DFT results

Within DFT (r2SCAN), rhombohedral Ca$_3$Ir$_7$B$_2$ (space group R$\bar{3}$m, #166) is found to have a Fermi-level DOS including spin-orbit effects of 0.61 per eV per atom and a SOC-corrected cohesive energy of 5.81 eV per atom.